Computed values

Task: estimate the RPBE on rescaled r2SCAN geometries result for F trapped at a vacancy of Ti in Ti2CN (I41/amd) (F next to 5 Ti and 1 C, host C displaced off the lattice sites) (remark: not checked against measurements; the lowest interstitial has a host atom off its site, which may take a high barrier to reach; in the undisturbed crystal it would dissolve less, bind to vacancies much more strongly and perhaps move faster).
Answer: vacancy trapping energy of interstitial fluorine neglecting zero-point energy (positive when trapping is favorable) 3.87 eV and zero-point-corrected vacancy binding energy E$_{bind}$ of interstitial F (ZPE from r2SCAN, positive when binding is favorable) 3.88 eV

Task: estimate the r2SCAN+rVV10 on rescaled r2SCAN geometries result for fluorine trapped by the zirconium vacancy in ZrC (Fm-3m) (F environment: 5 Zr + 2 C, off-lattice host C) (remark: not checked against measurements; the lone vacancy reconstructs, with host C displaced off the lattice sites).
Answer: vacancy trapping energy of interstitial fluorine neglecting zero-point energy (positive when trapping is favorable) 4.67 eV and zero-point-corrected vacancy binding energy E$_{bind}$ of interstitial F (ZPE from r2SCAN, positive when binding is favorable) 4.67 eV

Task: estimate the RPBE on rescaled r2SCAN geometries result for F trapped at a vacancy of Ti in TiTaN2 (I41/amd) (F next to 6 N and 2 Ta and 1 Ti) (remark: not checked against measurements; the real crystal is probably full of vacancies, unlike this ideal one).
Answer: vacancy trapping energy of interstitial fluorine neglecting zero-point energy (positive when trapping is favorable) 1.43 eV and zero-point-corrected vacancy binding energy E$_{bind}$ of interstitial F (ZPE from r2SCAN, positive when binding is favorable) 1.43 eV

Task: estimate the r2SCAN+rVV10 on rescaled r2SCAN geometries result for fluorine trapped by the phosphorus vacancy in MoP (P-6m2) (fluorine with 6 Mo and 1 P in its coordination shell) (remark: not checked against measurements).
Answer: vacancy trapping energy of interstitial fluorine neglecting zero-point energy (positive when trapping is favorable) 2.85 eV and zero-point-corrected vacancy binding energy E$_{bind}$ of interstitial F (ZPE from r2SCAN, positive when binding is favorable) 2.88 eV